Calculated properties

Calculations on the aqueous cleavage of the Si-N bond of Si(NHSiH3)2(OH)-NHSiH3 (a cluster model of silicon nitride) by H2O2 (keeping its O-O bond) (3 further explicit waters, etchant at 1 mol/L, associative path) with r2SCAN-D4/SMD//B3LYP-D4 (remark: this method missed its lab check) yield a Gibbs energy of the reactant complex relative to the separated reactants (25 °C) of 14.8 kJ/mol, a Gibbs energy of the first transition state relative to the separated reactants (Si-O forms, 25 °C) of 83.0 kJ/mol, a Gibbs energy of the intermediate relative to the separated reactants (adduct, 25 °C) of 32.5 kJ/mol, a Gibbs energy of the second transition state relative to the separated reactants (Si-N breaks, 25 °C) of 35.4 kJ/mol and a Gibbs energy of the product complex relative to the separated reactants (25 °C) of -7.7 kJ/mol.
Calculations on the reaction H2O2* → 2 OH* on Ir(111) precovered with 2.5 Me-amd per nm² (1.61 nm² cell, Me-amd: N,N'-dimethylacetamidinate) with optB88-vdW//rev-vdW-DF2 (remark: the same calculation in rev-vdW-DF2 missed its lab check on clean surfaces' barriers; it binds differently on the clean surface; the clean surface's cell may differ in width) yield an energy of the transition state less that on the clean surface, both relative to the gas of -0.19 eV.
Calculations on a lanthanum–lanthanum defect pair (La_Hf–La_Hf) in zircon-type HfSiO4 (charge 0, spin 1, about C1 symmetry, nucleus: O with 1 Si at 1.61 Å and 2 La at 2.35 to 2.39 Å, 5.57 Å from the atom with the most spin) with PBEsol on HSE06 geometries (remark: the defect's images may have set the spin's place) yield an isotropic ¹⁷O hyperfine coupling a of -4.80 MHz, an axial ¹⁷O hyperfine coupling b (A∥ = a + 2b) of -16.9 MHz, a quadrupole coupling eQVzz/h of ¹⁷O of -3.19 MHz and a net spin on the atom (in its Voronoi cell) of 0.219 electrons.
Calculations on the reaction Cu(dmap)2* → Cu(CH3N(CH3)CH2CH(CH2)O)(dmap)* + H* on Al-terminated θ-CuAl2(001) precovered with 1.6 dmap per nm² (1.83 nm² cell, dmap: 1-dimethylamino-2-propoxide) with rev-vdW-DF2 (remark: this method missed its lab check on clean surfaces' barriers; the surface itself rearranges; the layer rearranges into a higher form than its reference, and a lower one may exist) yield an energy of the transition state relative to the gas-phase reactant of -1.44 eV.
Calculations on GaP (F-43m) with 6.25% of the Ga atoms replaced by Si (1.5×10²¹ cm⁻³) (periodic array of neutral dopants, at the undoped r2SCAN lattice, no spin-orbit coupling) with TASK on r2SCAN geometries (remark: not checked against measurements) yield an energy of the conduction valley at L relative to the band edge (undoped host) of 0.239 eV, a change on doping in the energy of the conduction valley at L relative to the band edge of -0.059 eV, an energy of the conduction valley at Γ relative to the band edge (undoped host) of 0.808 eV and a change on doping in the energy of the conduction valley at Γ relative to the band edge of 0.043 eV.
With LAK on r2SCAN geometries, we obtain for an O atom (bonded to 3 Zn at 1.87 to 1.92 Å) in indium zinc oxide (amorphous, 1 In per 2 Zn) (defect-free, quenched sample 5) (remark: such values missed their lab check; a learned potential made the glass) a quadrupole coupling C_Q of ¹⁷O of 2.22 MHz.
Calculations on single hydrogen atom at an oxygen vacancy site in amorphous In-Sn-Zn oxide, cation ratio In:Sn:Zn = 4:1:1 (mean over sites) with DD-PBE0 + transition-state theory with r2SCAN prefactors (remark: a learned potential made the glass; not checked against measurements; in r2SCAN it would probably ionise first at some sites) yield a log10 of the lowest-barrier hop's rate per second (charge +1, H moves among the metals, at 100 °C) of -6.9, a log10 of the lowest-barrier hop's rate per second (charge +1, H moves among the metals, at 250 °C) of -1.2 and a log10 of the lowest-barrier hop's rate per second (charge +1, H moves among the metals, at 400 °C) of 2.0.
With HSE06 on r2SCAN geometries, we obtain for a Zn atom (bonded to 4 O; 3.12 Å from the defect) at interstitial H (charge -1; as H on metal; nearest metals Zn at 1.6 Å, Ga at 2.6 Å, Zn at 2.7 Å, Zn at 3.0 Å and Ga at 3.0 Å) in gallium zinc oxide (amorphous, 1 Ga per 5 Zn) (remark: such values missed their lab check; a learned potential made the glass; usually not the lowest form at this charge; includes a lasting rearrangement of the glass) a quadrupole coupling C_Q of ⁶⁷Zn of 20.8 MHz.
Calculations on a C atom (in C6H20AlN3; bonded to 3 H and N; C-N 1.45 Å) of reacted Al(NMe2)3 (turned into C6H20AlN3 (with H2 from the slab, on O)) on α-quartz SiO2(0001) with a geminal silanol surface concentration of 9.7 × 10¹⁴ cm⁻² (coverage 0.70 per nm²) with r2SCAN ΔSCF on r2SCAN+rVV10 geometries (remark: not checked against measurements; other products may be lower) yield a core-level C 1s binding-energy shift (relative to C bonded to 3 H and N in gaseous Al(NMe2)3) of 0.13 eV, an initial-state part of the C 1s shift (relative to C bonded to 3 H and N in gaseous Al(NMe2)3) of 0.81 eV and a final-state (screening) part of the C 1s shift (relative to C bonded to 3 H and N in gaseous Al(NMe2)3) of -0.68 eV.
With r2SCAN-D4/SMD//B3LYP-D4, we obtain for Sn–O bond cleavage in Sn(OH)3-OSn(OH)3 (a cluster model of SnO2) by H2PO4⁻ in aqueous solution (3 further explicit waters, etchant at 1 mol/L, a path on which the metal first binds the new group) (remark: this method missed its lab check; includes the metal's uptake of water; the metal may hold too few waters; forms with a further bridge, which can be much lower, were left out) a Gibbs energy of the reactant complex relative to the separated reactants (25 °C) of -105.1 kJ/mol, a Gibbs energy of the first transition state relative to the separated reactants (Sn-O forms, 25 °C) of -96.9 kJ/mol, a Gibbs energy of the intermediate relative to the separated reactants (with the bond whole and a new group other than water on the metal, 25 °C) of -138.4 kJ/mol and a Gibbs energy of the product complex relative to the separated reactants (25 °C) of -105.5 kJ/mol.
Calculations on the cleavage of CH3CH2I* into CH2CH2I* and H* on the (0001) face of ruthenium predosed with 3.1 Me-amd per square nanometre (1.59 nm² cell, Me-amd: N,N'-dimethylacetamidinate) with rev-vdW-DF2 (remark: this method missed its lab check on clean surfaces' barriers; only an estimate, as no saddle converged; a reactant or product has no intact minimum; further bonds break past the saddle) yield an activation barrier from the adsorbed reactant of 0.74 eV.
Calculations on a Zn atom (bonded to 4 O; 2.80 Å from the defect) at an O vacancy holding two H (charge +2; as one H on metal and a hydroxyl; the missing O was bonded to 2 In and 1 Ga; nearest metals Ga at 1.7 Å, In at 2.3 Å, In at 2.9 Å, In at 3.3 Å and Zn at 3.4 Å) in In-Ga-Zn oxide (amorphous, 3:1:1 metal atomic ratio) with r2SCAN (remark: such values missed their lab check; a learned potential made the glass; includes a lasting rearrangement of the glass) yield a quadrupole coupling C_Q of ⁶⁷Zn of 14.9 MHz and a field-gradient asymmetry η of 0.38.
Calculations on wurtzite AlN with Mg on 16.7% of the cation sites and Zr on 16.7% of the cation sites ((0001) film at -1% biaxial strain, one quasi-random Al32Mg8Zr8N48 cell, uniform polarization reversal through the layered hexagonal structure) with LDA (remark: the same calculation in r2SCAN+rVV10 missed its lab check; real films switch at far lower fields) yield an intrinsic coercive field from the path's steepest slope (forward) of 26.1 MV/cm and an intrinsic coercive field from the path's steepest slope (backward) of 25.3 MV/cm.
Calculations on substitutional indium on an tantalum site in a-TaC (mean over sites) with r2SCAN (remark: a learned potential made the glass) yield a Bader charge of In of 0.84 e, a Bader volume of In of 15.5 Å³, a magnetic moment of In of 0 μB and a distance from In to its nearest atom of 2.32 Å.
Calculations on the protonolysis reaction MoCl5(g) + PH3(g) → Mo(PH2)Cl4(g) + HCl(g) with ωB97M-V//ωB97X-D3(BJ) (remark: this method missed its lab check on transition metals' reaction enthalpies) yield a reaction enthalpy at 298 K of 11.5 kJ/mol, a Gibbs energy of reaction at 100 °C and 1 bar of 13.7 kJ/mol, a Gibbs energy of reaction at 200 °C and 1 bar of 13.9 kJ/mol, a Gibbs energy of reaction at 300 °C and 1 bar of 13.9 kJ/mol and a Gibbs energy of reaction at 400 °C and 1 bar of 13.7 kJ/mol.
Calculations on F on O's site next to P on Si's site in Si2N2O [Cmc21] (charge -1, spin 1/2, about C1 symmetry, nucleus: F with 1 Si at 1.59 Å, part of the defect, 3.33 Å from the atom with the most spin) with DD-PBE0 on HSE06 geometries (remark: this charge is never the stable one) yield an isotropic ¹⁹F hyperfine coupling a of -0.83 MHz, an axial ¹⁹F hyperfine coupling b (A∥ = a + 2b) of 1.05 MHz and a net spin on the atom (in its Voronoi cell) of 0.000 electrons.
Calculations on an O atom (bonded to 3 In and 1 Zn; 3.31 Å from the defect) at an O vacancy holding one H (charge -1; as H on metal; the missing O was bonded to 4 In; nearest metals In at 1.7 Å, In at 2.4 Å, In at 2.5 Å, In at 2.5 Å and Zn at 2.8 Å) in indium zinc oxide (amorphous, 2 In per 1 Zn) with r2SCAN (remark: not checked against measurements; a learned potential made the glass; it may ionize in a larger cell; metals trap two of the electrons, and in HSE06 such forms are almost never as stable as charge +1; includes a lasting rearrangement of the glass; without the cell's charged background, about 0.2 eV higher per unit of positive charge; with the core hole its sign may differ) yield an initial-state O 1s binding-energy shift (relative to its element's mean in the defect-free film) of 0.17 eV and an initial-state O 1s binding-energy shift (relative to the same atom without the defect) of 0.05 eV.
With binary-encounter-Bethe (BEB) theory on G0W0 levels//ωB97X-D3(BJ), we obtain for gaseous Fe(chd)(CO)2 (name: dicarbonyl(1,3-cyclohexadiene)iron) (remark: not checked against measurements; a ground state's spin is unsure) a peak total electron-impact ionization cross section of 25.7 Å² and an electron energy at the peak of the ionization cross section of 84 eV.
Calculations on a vacancy–hafnium defect pair (V_Al–Hf_Al) in alpha-Al2O3 [R-3c] (in its lowest form at each charge) with HSE06 (remark: not checked against measurements) yield a transition level above valence band (-1/-2) of 1.60 eV, a pressure coefficient of the transition level's height above the valence band (-1/-2) of 5 meV/GPa and a pressure coefficient of the transition level's depth below the conduction band (-1/-2) of 46 meV/GPa.
With r2SCAN on HSE06 geometries, we obtain for a tungsten–silicon defect pair (W_Hf–Si_Hf) in ordered Hf0.5Zr0.5O2 [Pc] (polar orthorhombic phase, Hf and Zr in alternate (001) planes, charge +1, spin 1/2, about C1 symmetry, nucleus: W with 7 O at 1.87 to 2.36 Å, part of the defect and with the most spin) a net spin on the atom (in its Voronoi cell) of 0.729 electrons.
With HSE06 on r2SCAN geometries, we obtain for InGaZnO4 (R3m) with Pb on 25% of the Ga sites (3.1×10²¹ cm⁻³) (crystal with Ga and Zn in separate layers, periodic array of neutral dopants, at the undoped r2SCAN lattice, no spin-orbit coupling) (remark: not checked against measurements; its carriers are neither clearly free nor bound) a shift of the valence band edge on doping (aligned at the host's cores) of -0.006 eV, a spectral weight kept by the valence band edge of 91 % and a share of the valence band edge on Pb of 0.2 %.
Calculations on an Al atom (bonded to 4 O at 1.70 to 1.89 Å; 2.9 Å from the defect's centre; 3.2 Å into the amorphous Al2O3 from the interface) at an O vacancy with added 2 H (charge +2; 0.4 Å into the amorphous Al2O3 from the interface) in a stack of amorphous Al2O3 film on amorphous SiO2 with PBEsol ΔSCF on HSE06 geometries (remark: atoms' shifts narrowly missed their lab check; one small model of the interface; includes a wider rearrangement of the stack; the frozen core made Al's shifts 12% off in test molecules) yield a core-level Al 2p binding-energy shift (relative to the same atom without the defect) of 2.05 eV, an initial-state part of the Al 2p shift (relative to the same atom without the defect) of 2.13 eV and a final-state (screening) part of the Al 2p shift (relative to the same atom without the defect) of -0.08 eV.
Calculations on the aqueous cleavage of the Ga-N bond of [Ga(OH)3-NH2]⁻ (a cluster model of GaN in an alkali) by F⁻ (3 further explicit waters, etchant at 1 mol/L, a path on which the metal first binds the new group) with PBE0-D3(BJ)/SMD//B3LYP-D4 (remark: this method missed its lab check; continuum solvation is poor at so high a charge; the metal has fewer neighbors than in many solids, so may react far more easily than its film; the metal may hold too few waters; ωB97M-V's barriers on metals are below measured ones) yield a Gibbs energy barrier at 25 °C (largest rise from the reactants or any minimum reached first) of 52.6 kJ/mol and a log10 of the Eyring rate per bond in s⁻¹ (25 °C, 1 mol/L of etchant) of 3.6.
Calculations on the nonpolar orthorhombic Pbcn polymorph of HfO2 at cation fractions of 6.25% Al and 6.25% V (stress-free, one quasi-random Hf28Al2V2O64 cell) with r2SCAN+rVV10 (remark: not checked against measurements) yield an energy relative to the polar Pca21 phase of 3.8 meV per formula unit.